First-principles data

* ZrO2 (orthorhombic, Pca21, polar) with 1.56% of the anions replaced by N and 1.56% by F, zero stress, Zr32O62NF supercell, homogeneous switching with the polar and spacer layers exchanging roles: r²SCAN+rVV10 (remark: this method missed its lab check; real films switch at far lower fields) intrinsic coercive field from the maximum slope of the switching path, forward 11.1 MV/cm, homogeneous-switching coercive field from the path's steepest slope, backward 8.1 MV/cm
* ZnInGaO4 (R3m), Br_O defect, ordered model, O site with 1 Ga and 3 Zn neighbors, q = +1, defect density 1e20 cm⁻³, without phonon-carrier scattering, isotropic average: HSE06 (partly with r²SCAN force constants) + T-matrix and Boltzmann transport (remark: the same calculation in r2SCAN missed its lab check on dopants that give free carriers; the real, disordered material conducts heat much less well) κ_lat at 300 K with the defects modeled as pure mass disorder 22.7 W/(m K)
* HCl* → Cl* + H* bond scission on Si-terminated IrSi (011), axes labelled b < a < c, pre-covered with 10.2 P nm⁻², slab cell with a surface area of 1.57 nm²: harmonic transition-state theory on rev-vdW-DF2 (remark: this method missed its lab check on clean surfaces' barriers; the surface itself rearranges) lg(k_fwd/s⁻¹) at 200 °C 7.4, lg(k_fwd/s⁻¹) at 300 °C 8.2, lg(k_fwd/s⁻¹) at 400 °C 8.8, common logarithm of the reaction probability per molecule striking the surface from the gas at 300 °C -4.0
* gas-phase dissociative electron attachment e⁻ + TaO(OH)(OtBu)2 → Ta(OH)(OtBu)2 + O⁻: B2GP-PLYP-D3(BJ)//ωB97X-D3(BJ) (remark: not checked against measurements) thermodynamic threshold energy at 0 K 6.70 eV
* gas-phase dissociation Sc(iPr)Cl2 → Sc(iPr)Cl + Cl: PBE0-D3(BJ)//ωB97X-D3(BJ) (remark: not checked against measurements) dissociation energy at 0 K 5.30 eV
* hcp-Ru STGB (11-24)[1-100] with Mn solute, solute swapped for a Ru atom 1.8 Å from the plane of the boundary, one per 0.65 nm² of boundary area: r2SCAN (remark: this method missed its lab check) solute binding energy relative to a substitutional site in bulk Ru, negative if bound -0.15 eV
* H3PO4-aided aqueous hydrolysis of Si-O in Si(CF3)(OH)2-OSiH3, a cluster model of a low-κ film or a silane monolayer, 3 additional explicit water molecules, 1 M etchant, associative mechanism: ωB97M-V/SMD//B3LYP-D4 (remark: this method missed its lab check; the change with temperature is unreliable) activation free energy at 80 °C (largest rise from the reactants or any earlier minimum) 67.2 kJ/mol, log10 of the pseudo-first-order Eyring rate constant per bond in s⁻¹ at 80 °C and 1 mol/L etchant 2.9, activation free energy at 160 °C (largest rise from the reactants or any earlier minimum) 87.2 kJ/mol, log10 of the pseudo-first-order Eyring rate constant per bond in s⁻¹ at 160 °C and 1 mol/L etchant 2.4
* Al7BN8 (Cm), Ta_i defect, chemically ordered alloy: r²SCAN with HSE06 band edges (remark: a lower state may be missing; a further charge may be stable) highest stable charge state 5 e
* reaction AlH(N(CH3)2)* → Al(N(CH3)2)* + H* on Al/Cu-terminated η2-CuAl(001) (axes b < c < a): rev-vdW-DF2 (remark: this method missed its lab check) activation energy from the adsorbed reactant 0.76 eV
* reaction AlCpI2* → AlI2* + (Cp)* on Al-terminated NiAl(100): harmonic transition-state theory on rev-vdW-DF2 (remark: this method missed its lab check on barriers; an adsorbate has partly split) log10 of the reverse reaction rate per site in s⁻¹ at unit coverages and 300 °C 6.1
* amorphous In-Ga-Zn-O (In:Ga:Zn = 2:1:3), O atom (neighbours Zn at 1.93 Å (which has 4 O), Zn at 2.01 Å (3 O), Ga at 2.02 Å (4 O), Zn at 2.02 Å (4 O); 2.64 Å from the defect) at an O vacancy (charge 0; the missing O was bonded to 2 In, 1 Ga and 1 Zn; nearest metals In at 1.7 Å, Zn at 1.9 Å, Ga at 2.1 Å, In at 2.7 Å and Zn at 3.7 Å): r²SCAN with half a core hole (remark: such values missed their lab check; a learned potential made the glass) shift in the O K-edge absorption threshold with respect to the same atom without the defect -0.75 eV, O K-edge XAS spectral centroid relative to that of the same atom in the absence of the defect -0.08 eV
* gaseous MoCpMe(CO), name: carbonyl(cyclopentadienyl)(methyl)molybdenum: G0W0@ωB97X-D3(BJ)//ωB97X-D3(BJ) (remark: not checked against measurements; a ground state's spin is unsure) binding energy of occupied level 13, counted from the highest, with levels of like energy grouped 14.3 eV, binding energy of occupied level 14, counted from the highest, with levels of like energy grouped 14.6 eV, binding energy of occupied level 15, counted from the highest, with levels of like energy grouped 14.7 eV, binding energy of occupied level 16, counted from the highest, with levels of like energy grouped 14.9 eV, binding energy of occupied level 17, counted from the highest, with levels of like energy grouped 18.0 eV, binding energy of occupied level 18, counted from the highest, with levels of like energy grouped 18.0 eV
* V_Ga near the interface of SiO2 on the polar faces of GaN, GaN side of interface 1, the Ga-face (0001) of GaN facing SiO2, 6.0 Å in, 4 N neighbours: HISS (remark: one site in one model; the same calculation in HSE06 missed its lab check) (0/-1) charge transition level above the VBM of GaN 1.65 eV
* baddeleyite (ZrO2), Mg_Zr defect, spin magnetic moments of 0 and 1 μB in charge states 0 and -1, respectively: r2SCAN (remark: one charge is never the lowest (negative U); from an extrapolated curve; such values missed their lab check) E_rel (q = 0, from the q = -1 geometry) 1.94 eV, E_rel (q = -1, from the q = 0 geometry) 3.77 eV
* (111)-oriented Si slab terminated with one H per top atom and then given 0.9 I-for-H substitutions per nm², recoil ejection of SiI from the surface, 30.81 eV center-of-mass recoil of SiI along the outward normal, with its Si atom 2.49 Å below the highest atom and 3 Si-Si bonds to the substrate, cell area 1.15 nm², T = 0 K, one trajectory: r²SCAN molecular dynamics rise in potential energy 8.57 fs into the simulation 0.87 eV, rise in potential energy 17.36 fs into the simulation 2.73 eV, rise in potential energy 26.26 fs into the simulation 4.41 eV, rise in potential energy 35.29 fs into the simulation 5.54 eV, rise in potential energy 44.46 fs into the simulation 6.44 eV, rise in potential energy 53.79 fs into the simulation 7.36 eV
* atomic I adsorbed on Si-terminated MnP-type RhSi(011) (axes b < a < c) precovered with 8.2 I per nm², slab cell with a surface area of 1.58 nm²: rev-vdW-DF2 (remark: the layer rearranges into a higher form than its reference, and a lower one may exist) nearest surface Rh distance from adsorbate I 2.66 Å